DFT results

TaHfCSi (R3m, rhombohedral)
functional: DFT-r2SCAN
energy of formation: -0.58 eV/atom

3R-MoSSe (R3m, rhombohedral)
functional: PBE+D3(BJ)
energy of formation: -0.85 eV/atom

B4Ge (R-3m)
functional: vdW-DF2
energy of formation: 0.35 eV/atom

Ga4Ni (I4/mmm, tetragonal)
functional: DFT-r2SCAN
energy of formation: -0.15 eV/atom

BaKI3 (R-3, rhombohedral)
functional: WC
energy of formation: -1.98 eV/atom

Al4NPAs2 (R3m)
functional: DFT-r2SCAN
energy of formation: -0.59 eV/atom

Zn2CdPtSc2 (Amm2, orthorhombic)
functional: DFT-PBEsol
energy of formation: -0.56 eV/atom

ordered ZnSe0.5Te0.5 (P-4m2, tetragonal)
functional: DFT-PBE
remark: doubtful: it includes the strain energy of another functional's geometry
energy of formation: -0.56 eV/atom

AlRuY2O6 (Fm-3m, cubic)
functional: DFT-PBE
energy of formation: -2.43 eV/atom

Cu4Pd8Eu4C (P4/mmm, tetragonal)
functional: PBE+U
energy of formation: -0.17 eV/atom

In2Ba3O6 (I4/mmm, tetragonal)
functional: DFT (LDA)
remark: doubtful: it includes the strain energy of another functional's geometry
energy of formation: -2.48 eV/atom

NbGe2Sb (R3m, rhombohedral)
functional: DFT-r2SCAN
energy of formation: 0.13 eV/atom

Ga2Fe9Ge (I4/mmm, tetragonal)
functional: PET-OMat-S (machine-learned potential)
energy of formation: -0.09 eV/atom

HfZrN2 (P-3m1), P-3m1 order with 38% unlike pairs
functional: DFT-PBE
energy of formation: -1.72 eV/atom

AlFe2W (I4/mmm, tetragonal)
functional: optB86b-vdW
energy of formation: -0.26 eV/atom

Al6Co9Y2Ho (P6/mmm, hexagonal)
functional: DFT-PBE
energy of formation: -0.43 eV/atom

Pt4Pb3Si3 (P-6m2)
functional: vdW-DF-C09
remark: doubtful: it includes the strain energy of another functional's geometry
energy of formation: -0.11 eV/atom

NbLi2OF5 (P31, trigonal)
functional: SevenNet-l3i5+D3(BJ) (machine-learned potential)
energy of formation: -3.00 eV/atom

ordered Mg0.6Zn0.4S (I4/mmm, tetragonal)
functional: DFT (LDA)
energy of formation: -1.17 eV/atom

ordered ZnS0.4Se0.4Te0.2 (I4mm, tetragonal)
functional: PET-MAD-S 1.6 (machine-learned potential)
energy of formation: -0.58 eV/atom

ReMoSe4, sheet
functional: DFT-PBEsol
energy of formation: -0.42 eV/atom

MnCr4Li5O10 (R-3m, rhombohedral)
functional: PBE+U
energy of formation: -2.34 eV/atom

ordered CdS0.8Se0.2 (I-4m2, tetragonal)
functional: RPBE
energy of formation: -0.64 eV/atom

In2NSb (P-4m2)
functional: PET-MAD-S 1.6 (machine-learned potential)
energy of formation: 0.14 eV/atom